{"compound": "NV defect (q = −1) in zinc-blende SiC with carbon in the side position at a strain of (+2%, +2%, −2%)", "method": "PBE (216 sites)", "zero-field splitting D [MHz]": 708.1, "transverse zero-field splitting E [MHz]": 228, "¹³C Fermi contact term at C1 [MHz]": 47.5}